[RPBE on r²SCAN geometries] titanium monosilicide (Pnma, no. 62), vacancy-mediated migration of Mo, on Ti's site, paired with a vacancy of Ti, axes b < c < a (remark: the same calculation in r2SCAN missed its lab check): activation energy for diffusion with a frozen-in vacancy concentration = 3.35 eV
[PBEsol on r²SCAN geometries] dinickel silicide (Pnma, no. 62), vacancy-mediated migration of Zr, on Ni's site, paired with a vacancy of Ni, axes b < a < c (remark: the same calculation in r2SCAN missed its lab check; an upper bound): activation energy for diffusion with a frozen-in vacancy concentration = 1.39 eV
[optB86b-vdW on r²SCAN geometries] titanium trialuminide (I4/mmm, no. 139), vacancy-mediated migration of Mn, starting from Mn on Al's site and a vacancy of Al, whose lowest pair has Mn moved to Ti's site (remark: the same calculation in r2SCAN missed its lab check; a lower, disordered structure isn't counted; an upper bound): activation energy for diffusion with a frozen-in vacancy concentration = 0.69 eV
[r²SCAN] ditantalum nitride (P3̄1m, no. 162), vacancy-mediated migration of Cd, on Ta's site, paired with a vacancy of Ta (remark: this method missed its lab check): activation energy for diffusion with a frozen-in vacancy concentration = 3.51 eV
[optB86b-vdW on r²SCAN geometries] cobalt disilicide (Fm3̄m, no. 225), vacancy-mediated migration of Sb, on Si's site, paired with a vacancy of Si (remark: the same calculation in r2SCAN missed its lab check; an upper bound): activation energy for diffusion with a frozen-in vacancy concentration = 1.23 eV
[optB86b-vdW on r²SCAN geometries] trimolybdenum silicide (Pm3̄n, no. 223), vacancy-mediated migration of Au, on Mo's site, paired with a vacancy of Mo (remark: the same calculation in r2SCAN missed its lab check; an upper bound): activation energy for diffusion with a frozen-in vacancy concentration = 1.46 eV
[optB86b-vdW on r²SCAN geometries] trinickel silicide (Pm3̄m, no. 221), vacancy-mediated migration of Co, on Ni's site, paired with a vacancy of Ni (remark: the same calculation in r2SCAN missed its lab check; an upper bound): activation energy for diffusion with a frozen-in vacancy concentration = 1.10 eV
[r²SCAN] TiRu (Pm3̄m, no. 221), vacancy-mediated migration of La, starting from La on Ru's site and a vacancy of Ru, whose lowest pair has La moved to Ti's site (remark: this method missed its lab check; a structure wasn't relaxed in its final electronic state; may not be converged with the cell's size; an upper bound): activation energy for diffusion with a frozen-in vacancy concentration = 3.19 eV
[RPBE on r²SCAN geometries] ruthenium monosilicide (Pm3̄m, no. 221), vacancy-mediated migration of Fe, on Si's site, paired with a vacancy of Si (remark: the same calculation in r2SCAN missed its lab check): activation energy for diffusion with a frozen-in vacancy concentration = 2.85 eV
[PBEsol on r²SCAN geometries] tantalum hemicarbide (P3̄m1, no. 164), vacancy-mediated migration of La, on Ta's site, paired with a vacancy of Ta (remark: the same calculation in r2SCAN missed its lab check): activation energy for diffusion with a frozen-in vacancy concentration = 2.14 eV
[PBEsol on r²SCAN geometries] Ru2Al3 (I4/mmm), Ag migration by the vacancy mechanism, on Al's site, paired with a vacancy of Al (remark: the same calculation in r2SCAN missed its lab check; an upper bound): activation energy for diffusion with a frozen-in vacancy concentration = 0.83 eV
[r²SCAN] titanium disilicide (Cmcm, no. 63), vacancy-mediated migration of Li, on Si's site, paired with a vacancy of Si, axes a < c < b (remark: this method missed its lab check): activation energy for diffusion with a frozen-in vacancy concentration = 1.12 eV
[r²SCAN] divanadium nitride (P3̄1m, no. 162), vacancy-mediated migration of Mn, on V's site, paired with a vacancy of V (remark: this method missed its lab check): activation energy for diffusion with a frozen-in vacancy concentration = 2.33 eV
[optB86b-vdW on r²SCAN geometries] tantalum nitride (P6̄m2, no. 187), vacancy-mediated migration of Fe, on N's site, paired with a vacancy of N (remark: the same calculation in r2SCAN missed its lab check; may not be converged with the cell's size; a lower path may be missing): activation energy for diffusion with a frozen-in vacancy concentration = 1.48 eV
[r²SCAN] AlIr (Pm3̄m, no. 221), vacancy-mediated migration of La, on Ir's site, paired with a vacancy of Ir (remark: this method missed its lab check; the ideal crystal is unstable in this method; may not be converged with the cell's size; an upper bound): activation energy for diffusion with a frozen-in vacancy concentration = 3.14 eV
[optB86b-vdW on r²SCAN geometries] AlOs (Pm3̄m, no. 221), vacancy-mediated migration of vanadium, starting from V on Os's site and a vacancy of Os, whose lowest pair has V moved to Al's site (remark: the same calculation in r2SCAN missed its lab check; an upper bound): activation energy for diffusion with a frozen-in vacancy concentration = 2.24 eV
[optB86b-vdW on r²SCAN geometries] Ni2Al3 (P-3m1), Sb migration by the vacancy mechanism, starting from Sb on Ni's site and a vacancy of Ni, whose lowest pair has Sb moved to Al's site (remark: the same calculation in r2SCAN missed its lab check; may not be converged with the cell's size; an upper bound): activation energy for diffusion with a frozen-in vacancy concentration = 1.09 eV
[RPBE on r²SCAN geometries] VN (P-6m2), Be migration by the vacancy mechanism, on V's site, paired with a vacancy of V (remark: the same calculation in r2SCAN missed its lab check; a structure wasn't relaxed in its final electronic state): activation energy for diffusion with a frozen-in vacancy concentration = 1.33 eV
[r²SCAN] purple plague (Fm3̄m, no. 225), vacancy-mediated migration of Zn, on Al's site, paired with a vacancy of Al (remark: this method missed its lab check): activation energy for diffusion with a frozen-in vacancy concentration = 1.06 eV
[RPBE on r²SCAN geometries] NbC (Fm-3m), Os migration by the vacancy mechanism, on Nb's site, paired with a vacancy of Nb (remark: the same calculation in r2SCAN missed its lab check; the ideal crystal is unstable in this method): activation energy for diffusion with a frozen-in vacancy concentration = 3.82 eV
[PBEsol on r²SCAN geometries] AlSc (Pm3̄m, no. 221), vacancy-mediated migration of Be, on Sc's site, paired with a vacancy of Sc (remark: the same calculation in r2SCAN missed its lab check; the whole cell distorts, so it may depend on the cell's size; may not be converged with the cell's size; an upper bound): activation energy for diffusion with a frozen-in vacancy concentration = 1.44 eV
[optB86b-vdW on r²SCAN geometries] pentatitanium trisilicide (P6₃/mcm, no. 193), vacancy-mediated migration of Y, on Ti's site, paired with a vacancy of Ti (remark: the same calculation in r2SCAN missed its lab check; an upper bound): activation energy for diffusion with a frozen-in vacancy concentration = 2.70 eV
[optB86b-vdW on r²SCAN geometries] rhodium aluminide (Pm3̄m, no. 221), vacancy-mediated migration of Ni, on Al's site, paired with a vacancy of Al (remark: the same calculation in r2SCAN missed its lab check): activation energy for diffusion with a frozen-in vacancy concentration = 2.89 eV
[r²SCAN] tantalum carbide (Fm3̄m, no. 225), vacancy-mediated migration of Sc, on Ta's site, paired with a vacancy of Ta (remark: this method missed its lab check; a saddle isn't fully relaxed): activation energy for diffusion with a frozen-in vacancy concentration = 5.67 eV